Simulation summary

gas-phase dissociation MnCp(CO)(PH3) → Mn(CO)(PH3) + Cp | r2SCAN-D4//ωB97X-D3(BJ) (remark: not checked against measurements; a ground state's spin is unsure) | BDE at 0 K 3.64 eV
gas-phase dissociation GaMe2(nBu) → GaMe(nBu) + CH3 | CCSD(T)//ωB97X-D3(BJ) (remark: not checked against measurements) | BDE at 0 K 3.27 eV
the gas-phase dissociation V(NtBu)Cl3 → V(NtBu)Cl2 + Cl | r2SCAN-D4//ωB97X-D3(BJ) (remark: not checked against measurements; the double hybrid and the other functionals disagree) | BDE at 0 K 3.82 eV
gas-phase dissociation Pd(OH)(dmap) → Pd(dmap) + OH, dmap: 1-dimethylamino-2-propoxo | B2GP-PLYP-D3(BJ)//ωB97X-D3(BJ) (remark: not checked against measurements) | BDE at 0 K 2.96 eV
gas-phase dissociation TeH(OtBu) → Te(OtBu) + H | ωB97M-V//ωB97X-D3(BJ) (remark: not checked against measurements) | BDE at 0 K 2.57 eV
gas-phase dissociation ScCl2(OSiMe3) → ScCl(OSiMe3) + Cl | r2SCAN-D4//ωB97X-D3(BJ) (remark: not checked against measurements) | BDE at 0 K 5.30 eV
BH2 + NiPr2 dissociation channel of the isolated BH2(NiPr2) molecule | PBE0-D3(BJ)//ωB97X-D3(BJ) (remark: not checked against measurements) | BDE at 0 K 5.43 eV
the gas-phase dissociation MoEtCl4 → MoCl4 + C2H5 | CCSD(T)//ωB97X-D3(BJ) (remark: not checked against measurements; some of this molecule's thresholds have a large triples correction) | BDE at 0 K 1.07 eV
gas-phase dissociation Zr(OEt)2 → Zr(OEt) + OEt | CCSD(T)//ωB97X-D3(BJ) (remark: not checked against measurements; a ground state's spin is unsure; a structure keeps a stray imaginary mode) | BDE at 0 K 4.94 eV
gas-phase dissociation Y(NH2)(NEtMe)2 → Y(NEtMe)2 + NH2 | B2GP-PLYP-D3(BJ)//ωB97X-D3(BJ) (remark: not checked against measurements) | BDE at 0 K 4.16 eV
gas-phase dissociation TiCl3(dmp) → TiCl3 + dmp, dmp: 3-dimethylaminopropyl | B2GP-PLYP-D3(BJ)//ωB97X-D3(BJ) (remark: not checked against measurements) | BDE at 0 K 3.01 eV
the gas-phase dissociation GaMe2(NC4H8) → GaMe(NC4H8) + CH3, ligand: pyrrolidino | CCSD(T)//ωB97X-D3(BJ) (remark: not checked against measurements) | BDE at 0 K 3.32 eV
gas-phase dissociation SePhCl → SeCl + Ph | r2SCAN-D4//ωB97X-D3(BJ) (remark: not checked against measurements) | BDE at 0 K 2.91 eV
gas-phase removal of the pyridine ligand from SbCl3(py) to give bare SbCl3, py: pyridine | PBE0-D3(BJ)//ωB97X-D3(BJ) (remark: not checked against measurements) | BDE at 0 K 0.54 eV
gas-phase dissociation Sn(MeCp)2 → Sn(MeCp) + MeCp | B2GP-PLYP-D3(BJ)//ωB97X-D3(BJ) (remark: not checked against measurements) | BDE at 0 K 2.87 eV
gas-phase dissociation Y(NMe2)3 → Y(NMe2)2 + NMe2 | ωB97M-V//ωB97X-D3(BJ) (remark: not checked against measurements) | BDE at 0 K 3.57 eV